O* on -0.5%-strained Pt_ML/Cu/Pt(111); r2SCAN (our DFT code, four layers); energy of adsorption of oxygen at 1/4 ML surface coverage -0.871 eV; differential O chemisorption energy (1/4 → 1/2 ML) -0.295 eV
P hop along Si(0)–Si(III)–CH₂ (CH₂ substituting for O) at the SiO₂/Si(110) interface (structure A, entry 19, Si–Si = 2.37 Å, Si–O–Si = 139°) strained by +4.4%; PET-MAD (a learned potential); ΔE of the hop 0.759 eV; E_m 1.62 eV
wide sample 3 of the Si₀.₅Ge₀.₅/amorphous Ti₀.₅₀(Si,Ge)0.50 interface with Sb in place of Si at site 1 of layer 5 (surrounded by 3 Ge and 1 Si); a tunnelling model on r2SCAN (VASP, relaxed, k points: 3, spin orbit: False); log10(contact resistivity in ohm-cm²) -9.32
a Σ5(310) grain boundary in Mo with C in hole 3 and C for its tight atom; PET-MAD (a learned potential); energy of segregation per defect -1.82 eV; volume expansion per unit boundary area 0.744 angstrom
C hopping along Si³⁺-O-Ge(for Si⁴⁺) at a Si(110)/SiO2 interface, model A (across 1: Si-O-Si 125°) at -0.1% strain; PET-MAD (a learned potential); E_f (relative to the atom in c-Si) 2.19 eV; ΔE of the hop 1.10 eV
a (11-21) grain boundary in Ru, second form, with its roomy atom taken out and its tight atom taken out, in a 3-fold cell; PET-MAD (a learned potential); energy of segregation per defect -0.158 eV; grain boundary energy per unit area 1.47 J/m2; volume expansion per unit boundary area 0.289 angstrom
O/Ag(111) at +5% strain; r2SCAN (VASP, four layers); energy of adsorption of oxygen at 1/4 ML surface coverage -0.757 eV; differential O chemisorption energy (1/4 → 1/2 ML) 0.223 eV; change in work function at a coverage of 1/4 monolayer 1.04 eV; wavenumber of the perpendicular mode of adsorbed O at 1/4 ML 309 cm^-1
Σ5(210) grain boundary in Cu (second structure) with C at interstitial site 2 and O substituted at the loose site; PET-MAD (a learned potential); energy of segregation per defect -0.7 eV; grain boundary energy per unit area 0.272 J/m2; volume expansion per unit boundary area 0.857 angstrom
GeH(NH₂) + H₃Si–SiH₃ insertion reaction; CCSD(T) (PySCF, jul-cc-pV(D+d)Z); activation barrier for insertion 87.34 kJ mol⁻¹; product energy relative to separated reactants -82.06 kJ mol⁻¹; S–T gap of the attacking species 183.70 kJ mol⁻¹
phosphorus diffusing across Si³⁺–O–Ge bridge 6 (Ge on a Si³⁺ site, ∠Si–O–Si = 137°) in model B of the Si(001)/SiO₂ interface; r2SCAN (VASP, relaxed, arrangements: 3); E_f (relative to the atom in c-Si) 3.89 eV; ΔE of the hop -0.207 eV
Se for Ge in plane 1 (site 6, with 2 Ti, 1 Ge and 2 Si as neighbours) at a contact of amorphous Ti0.50(Si,Ge)0.50 on Si0.5Ge0.5, wide sample 1; PET-MAD (a learned potential, unrelaxed); segregation energy relative to the bulk -1.37 eV
a Σ9(221) grain boundary in Cu with C in hole 1 and C in hole 2 and C for its roomy atom and S for its tight atom; PET-MAD (a learned potential); energy of segregation per defect -0.708 eV; grain boundary energy per unit area -1.49 J/m2; volume expansion per unit boundary area 1.84 angstrom
B hopping along O-Si³⁺-O in amorphous SiO2 with an oxygen vacancy (around 2: Si-O-Si 115° and 119°) at -3.0% strain; PET-MAD (a learned potential); ΔE of the hop -0.874 eV; E_m 1.68 eV
S substituting for Ge in plane 3 at the interface of amorphous Ti₀.₆₂(Si,Ge)0.38 on Si₀.₅Ge₀.₅ (site 3, with 1 Ti, 1 Ge and 2 Si neighbors, sample 3); HSE06 (VASP, unrelaxed); segregation energy relative to the bulk -1.71 eV; electron Schottky barrier shift Δφ_Bn -0.822 eV
phosphorus impurity occupying germanium site 8 in plane 5, surrounded by 1 Ge and 3 Si, at an amorphous Ti₀.₅₀(Si,Ge)0.50 contact on Si₀.₅Ge₀.₅ (wide sample 3); PET-MAD (a learned potential, unrelaxed); segregation energy relative to the bulk -0.0843 eV
oxygen on Cu_ML/Rh/Ru(0001); BEEF-vdW (Quantum ESPRESSO); energy of adsorption of oxygen at 1/4 ML surface coverage -1.66 eV; differential O chemisorption energy (1/4 → 1/2 ML) -0.597 eV; differential adsorption energy of oxygen on going from 1/2 to 1 monolayer 0.767 eV